thermal ALD of MoSi2 on Mo/Si-terminated tetragonal MoSi2(110) from Mo(N(CH3)2)4, then SiH4 (doses: 10 Pa for 2 s then 100 Pa for 10 s, with 5 s purges) was studied in a mean-field microkinetic model on rev-vdW-DF2 (worse than guessing on published processes) (remark: this model missed its lab check; growth from the precursor alone may be false; the model has no sink for the precursor's carbon, so any that stays limits growth; saturation is unsure, as dense layers rebuild the surface; self-limited growth, with solid C favoured; the precursor alone deposits more if its residues can form a compound; not yet steady; growth that counts as self-limited may still rise with the dose), where its net GPC (Mo, 400 °C) equals 0.25 atoms/nm² and its net GPC (Si, 400 °C) equals 0.49 atoms/nm². thermal ALD of Mo2N on Mo/N-terminated β-Mo2N(001) from MoOCl4, then N2H4 (doses: 10 Pa for 2 s then 100 Pa for 10 s, with 5 s purges) was studied in a mean-field microkinetic model on optB88-vdW//rev-vdW-DF2 (worse than guessing on published processes) (remark: this model missed its lab check; the model lacks some of a nitride's states, so a lack of growth may be false; saturation is unsure, as dense layers rebuild the surface; no growth of Mo2N; that may be false, as this functional puts deposition too far uphill), where its net GPC (Mo, 300 °C) equals 0.00 atoms/nm², its net GPC (N, 300 °C) equals 0.00 atoms/nm², its net GPC (Mo, 400 °C) equals -0.077 atoms/nm² and its net GPC (N, 400 °C) equals -0.039 atoms/nm². Within a mean-field microkinetic model on RPBE//rev-vdW-DF2 (worse than guessing on published processes), the CpMo(CO)2(allyl)/CH3OH thermal ALD process for Mo on Mo(111) (doses: 10 Pa for 2 s then 100 Pa for 10 s, with 5 s purges) (remark: this model missed its lab check; the precursor already loosens a ligand as it lands; the model has no sink for the precursor's carbon, so any that stays limits growth; no growth of Mo, with solid C favoured; that may be false, as this functional puts deposition too far uphill) is found to have a net GPC (Mo, 100 °C) of 0.00 atoms/nm², a net GPC (Mo, 200 °C) of 0.00 atoms/nm² and a net GPC (Mo, 300 °C) of 0.00 atoms/nm². Within a mean-field microkinetic model on r2SCAN+rVV10//rev-vdW-DF2 (worse than guessing on published processes), the thermal ALD cycle MoCl4 → purge → SiH3Cl → purge for Mo5Si3 on the Si-terminated (110) surface of Mo5Si3 (doses: 10 Pa for 2 s then 100 Pa for 10 s, with 5 s purges) (remark: this model missed its lab check; some by-products' volatility is assumed; no growth of Mo5Si3; that may be false, as this functional puts deposition too far uphill) is found to have a net GPC (Mo, 100 °C) of 0.00 atoms/nm², a net GPC (Si, 100 °C) of 0.00 atoms/nm², a net GPC (Mo, 200 °C) of 0.00 atoms/nm², a net GPC (Si, 200 °C) of 0.00 atoms/nm², a net GPC (Mo, 300 °C) of 0.00 atoms/nm² and a net GPC (Si, 300 °C) of 0.00 atoms/nm².